Computed values

* HfZrO4 (space group Pc), Ta on Hf's site next to interstitial O, an ordered alloy, in its lowest form at each charge: DD-r2SCAN (remark: the supercell may bias an open shell's anisotropy; not checked against measurements) lowest principal elastic dipole moment at charge -2 and E_F = E_v (positive sign: defect expands the lattice) 0.8 eV, elastic dipole tensor, middle principal component, q = -2, E_F at VBM, positive if the defect expands the lattice 5.1 eV, largest principal value of the elastic dipole tensor in charge state -2 with the Fermi level at the VBM (positive for lattice expansion) 18.3 eV
* monoclinic HfO2 (space group P21/c), Ca on Hf's site next to W on Hf's site, in its lowest form at each charge: DD-r2SCAN (remark: the supercell may bias an open shell's anisotropy; not checked against measurements) lowest principal elastic dipole moment at charge -2 and E_F = E_v (positive sign: defect expands the lattice) 4.6 eV, elastic dipole tensor, middle principal component, q = -2, E_F at VBM, positive if the defect expands the lattice 6.2 eV, largest principal value of the elastic dipole tensor in charge state -2 with the Fermi level at the VBM (positive for lattice expansion) 16.0 eV
* monoclinic zirconium dioxide, (La_{Zr}–F_{O}) defect complex, charge-state-specific ground-state geometry: HSE06 (remark: not checked against measurements) minimum principal component of the elastic dipole tensor for q = 0 (positive = expansive) 14.9 eV, middle principal value of the elastic dipole tensor P_ij at q = 0 (positive = expands the crystal) 20.0 eV, maximum eigenvalue of the elastic dipole tensor P_ij for q = 0 (positive = expansive) 22.3 eV
* 4H-SiC (space group P63mc), O on C's site next to Sc on Si's site, in its lowest form at each charge: r2SCAN (remark: not checked against measurements) lowest principal elastic dipole moment at charge +1 and E_F = E_v (positive sign: defect expands the lattice) 0.3 eV, elastic dipole tensor, middle principal component, q = +1, E_F at VBM, positive if the defect expands the lattice 10.0 eV, largest principal value of the elastic dipole tensor in charge state +1 with the Fermi level at the VBM (positive for lattice expansion) 16.6 eV
* c-boron monoarsenide, copper dopant on a boron site, in its lowest form at each charge: HSE06 (remark: not checked against measurements) lowest principal elastic dipole moment at charge -1 and E_F = E_v (positive sign: defect expands the lattice) 5.0 eV, elastic dipole tensor, middle principal component, q = -1, E_F at VBM, positive if the defect expands the lattice 13.1 eV, largest principal value of the elastic dipole tensor in charge state -1 with the Fermi level at the VBM (positive for lattice expansion) 13.1 eV
* hexagonal lanthana, (H_{i}–Sr_{La}) defect complex, charge-state-specific ground-state geometry: r2SCAN (remark: not checked against measurements) minimum principal component of the elastic dipole tensor for q = 0 (positive = expansive) 1.3 eV, middle principal value of the elastic dipole tensor P_ij at q = 0 (positive = expands the crystal) 4.8 eV, maximum eigenvalue of the elastic dipole tensor P_ij for q = 0 (positive = expansive) 8.9 eV
* beta-gallium(III) oxide, (Li_{i}–Ca_{Ga}) defect complex, charge-state-specific ground-state geometry: DD-r2SCAN (remark: not checked against measurements) minimum principal component of the elastic dipole tensor for q = 0 (positive = expansive) 13.3 eV, middle principal value of the elastic dipole tensor P_ij at q = 0 (positive = expands the crystal) 23.0 eV, maximum eigenvalue of the elastic dipole tensor P_ij for q = 0 (positive = expansive) 27.8 eV
* CaF2 (space group Fm-3m), Y on Ca's site next to interstitial F, in its lowest form at each charge: DD-r2SCAN (remark: the supercell may bias an open shell's anisotropy; not checked against measurements) lowest principal elastic dipole moment at charge +1 and E_F = E_v (positive sign: defect expands the lattice) 1.2 eV, elastic dipole tensor, middle principal component, q = +1, E_F at VBM, positive if the defect expands the lattice 4.8 eV, largest principal value of the elastic dipole tensor in charge state +1 with the Fermi level at the VBM (positive for lattice expansion) 4.9 eV
* hafnium orthosilicate (space group I41/amd), (N_{O}–N_{O}) defect complex, charge-state-specific ground-state geometry: HSE06 (remark: not checked against measurements) minimum principal component of the elastic dipole tensor for q = 0 (positive = expansive) -4.7 eV, middle principal value of the elastic dipole tensor P_ij at q = 0 (positive = expands the crystal) 4.9 eV, maximum eigenvalue of the elastic dipole tensor P_ij for q = 0 (positive = expansive) 9.9 eV
* bixbyite In2O3 (space group Ia-3), Mg on In's site next to N on O's site, in its lowest form at each charge: DD-r2SCAN (remark: the supercell may bias an open shell's anisotropy; not checked against measurements) lowest principal elastic dipole moment at charge +1 and E_F = E_v (positive sign: defect expands the lattice) -5.2 eV, elastic dipole tensor, middle principal component, q = +1, E_F at VBM, positive if the defect expands the lattice 1.1 eV, largest principal value of the elastic dipole tensor in charge state +1 with the Fermi level at the VBM (positive for lattice expansion) 2.8 eV
* α-quartz SiO2 (space group P3221), C on Si's site next to Ga on Si's site, in its lowest form at each charge: r2SCAN (remark: not checked against measurements) lowest principal elastic dipole moment at charge -1 and E_F = E_v (positive sign: defect expands the lattice) -6.6 eV, elastic dipole tensor, middle principal component, q = -1, E_F at VBM, positive if the defect expands the lattice -5.0 eV, largest principal value of the elastic dipole tensor in charge state -1 with the Fermi level at the VBM (positive for lattice expansion) 0.5 eV
* sapphire (aluminum oxide), (Mg_{Al}–Cl_{O}) defect complex, charge-state-specific ground-state geometry: DD-r2SCAN (remark: not checked against measurements) minimum principal component of the elastic dipole tensor for q = 0 (positive = expansive) 17.5 eV, middle principal value of the elastic dipole tensor P_ij at q = 0 (positive = expands the crystal) 26.2 eV, maximum eigenvalue of the elastic dipole tensor P_ij for q = 0 (positive = expansive) 33.8 eV
* alpha-quartz germania, Br_{i}, lowest-energy structure on the migration pathway: PBEsol (remark: not checked against measurements) lowest principal elastic dipole moment at charge +1 and E_F = E_v (positive sign: defect expands the lattice) 4.7 eV, elastic dipole tensor, middle principal component, q = +1, E_F at VBM, positive if the defect expands the lattice 5.0 eV, largest principal value of the elastic dipole tensor in charge state +1 with the Fermi level at the VBM (positive for lattice expansion) 8.1 eV
* wurtzite GaN (space group P63mc), As on N's site next to Fe on Ga's site, in its lowest form at each charge: r2SCAN (remark: not checked against measurements) lowest principal elastic dipole moment at charge +1 and E_F = E_v (positive sign: defect expands the lattice) 10.7 eV, elastic dipole tensor, middle principal component, q = +1, E_F at VBM, positive if the defect expands the lattice 23.5 eV, largest principal value of the elastic dipole tensor in charge state +1 with the Fermi level at the VBM (positive for lattice expansion) 23.5 eV
* sinoite (disilicon dinitride oxide), Cl_{i}, lowest-energy structure on the migration pathway: PBEsol (remark: not checked against measurements) lowest principal elastic dipole moment at charge +1 and E_F = E_v (positive sign: defect expands the lattice) 2.3 eV, elastic dipole tensor, middle principal component, q = +1, E_F at VBM, positive if the defect expands the lattice 4.5 eV, largest principal value of the elastic dipole tensor in charge state +1 with the Fermi level at the VBM (positive for lattice expansion) 5.4 eV
* diamond cubic Si (space group Fd-3m), N on Si's site next to Se on Si's site, in its lowest form at each charge: r2SCAN lowest principal elastic dipole moment at charge +1 and E_F = E_v (positive sign: defect expands the lattice) -17.7 eV, elastic dipole tensor, middle principal component, q = +1, E_F at VBM, positive if the defect expands the lattice -17.7 eV, largest principal value of the elastic dipole tensor in charge state +1 with the Fermi level at the VBM (positive for lattice expansion) 6.0 eV
* wurtzite AlN (space group P63mc), Ge on Al's site next to Ge on Al's site, in its lowest form at each charge: DD-r2SCAN (remark: the pair may not be bound; not checked against measurements) lowest principal elastic dipole moment at charge +2 and E_F = E_v (positive sign: defect expands the lattice) -5.8 eV, elastic dipole tensor, middle principal component, q = +2, E_F at VBM, positive if the defect expands the lattice -5.7 eV, largest principal value of the elastic dipole tensor in charge state +2 with the Fermi level at the VBM (positive for lattice expansion) 14.7 eV
* hcp Co (space group P63/mmc), Ga on Co's site next to a vacancy of Co, in the lowest form on its migration path: RPBE (remark: a rival form or path lies close; this method missed its lab check) lowest principal value of the force dipole tensor (positive when it dilates the crystal) -1.4 eV, intermediate principal elastic dipole component (sign convention: positive = expansive) -0.1 eV, largest principal value of the elastic dipole tensor (positive for lattice expansion) 0.2 eV
* copper(I) oxide (space group Pn-3m), Ca_{i}, lowest-energy structure on the migration pathway: r2SCAN (remark: a rival form or path lies close; not checked against measurements) lowest principal elastic dipole moment at charge +2 and E_F = E_v (positive sign: defect expands the lattice) 5.9 eV, elastic dipole tensor, middle principal component, q = +2, E_F at VBM, positive if the defect expands the lattice 7.1 eV, largest principal value of the elastic dipole tensor in charge state +2 with the Fermi level at the VBM (positive for lattice expansion) 8.6 eV
* C-type scandia, (F_{O}–F_{O}) defect complex, charge-state-specific ground-state geometry: DD-r2SCAN (remark: not checked against measurements) minimum principal component of the elastic dipole tensor for q = 0 (positive = expansive) 3.4 eV, middle principal value of the elastic dipole tensor P_ij at q = 0 (positive = expands the crystal) 4.8 eV, maximum eigenvalue of the elastic dipole tensor P_ij for q = 0 (positive = expansive) 9.5 eV
* wurtzite ZnO (space group P63mc), Ir on Zn's site, in its lowest form at each charge: r2SCAN (remark: not checked against measurements) lowest principal elastic dipole moment at charge +1 and E_F = E_v (positive sign: defect expands the lattice) 4.4 eV, elastic dipole tensor, middle principal component, q = +1, E_F at VBM, positive if the defect expands the lattice 8.5 eV, largest principal value of the elastic dipole tensor in charge state +1 with the Fermi level at the VBM (positive for lattice expansion) 13.2 eV
* alpha-beryllia, (B_{Be}–B_{Be}) defect complex, charge-state-specific ground-state geometry: DD-r2SCAN (remark: not checked against measurements) minimum principal component of the elastic dipole tensor for q = 0 (positive = expansive) -11.6 eV, middle principal value of the elastic dipole tensor P_ij at q = 0 (positive = expands the crystal) -0.1 eV, maximum eigenvalue of the elastic dipole tensor P_ij for q = 0 (positive = expansive) 21.8 eV
* tetragonal rutile stannic oxide, (V_{Sn}–Ta_{Sn}) defect complex, lowest-energy structure on the migration pathway: PBEsol (remark: not checked against measurements) lowest principal elastic dipole moment at charge -3 and E_F = E_v (positive sign: defect expands the lattice) 3.6 eV, elastic dipole tensor, middle principal component, q = -3, E_F at VBM, positive if the defect expands the lattice 8.4 eV, largest principal value of the elastic dipole tensor in charge state -3 with the Fermi level at the VBM (positive for lattice expansion) 9.4 eV
* zircon (ZrSiO4), Cu_{i}, lowest-energy structure on the migration pathway: PBEsol (remark: the supercell may bias an open shell's anisotropy; not checked against measurements) lowest principal elastic dipole moment at charge +2 and E_F = E_v (positive sign: defect expands the lattice) 6.8 eV, elastic dipole tensor, middle principal component, q = +2, E_F at VBM, positive if the defect expands the lattice 10.2 eV, largest principal value of the elastic dipole tensor in charge state +2 with the Fermi level at the VBM (positive for lattice expansion) 13.4 eV
* germanium, (Bi_{Ge}–Al_{Ge}) defect complex, charge-state-specific ground-state geometry: DD-r2SCAN minimum principal component of the elastic dipole tensor for q = 0 (positive = expansive) 7.9 eV, middle principal value of the elastic dipole tensor P_ij at q = 0 (positive = expands the crystal) 8.5 eV, maximum eigenvalue of the elastic dipole tensor P_ij for q = 0 (positive = expansive) 8.5 eV
* indium(III) phosphide, (H_{i}–Se_{P}) defect complex, charge-state-specific ground-state geometry: DD-r2SCAN (remark: the pair may not be bound) lowest principal elastic dipole moment at charge +2 and E_F = E_v (positive sign: defect expands the lattice) 9.1 eV, elastic dipole tensor, middle principal component, q = +2, E_F at VBM, positive if the defect expands the lattice 9.9 eV, largest principal value of the elastic dipole tensor in charge state +2 with the Fermi level at the VBM (positive for lattice expansion) 12.2 eV
* gallium(III) arsenide, (H_{i}–S_{As}) defect complex, charge-state-specific ground-state geometry: HSE06 minimum principal component of the elastic dipole tensor for q = 0 (positive = expansive) 0.2 eV, middle principal value of the elastic dipole tensor P_ij at q = 0 (positive = expands the crystal) 0.2 eV, maximum eigenvalue of the elastic dipole tensor P_ij for q = 0 (positive = expansive) 3.8 eV